Computed values

We ran mBEEF on B2CS [I-42d] and found that its volume per atom is 8.7 Å³ per atom.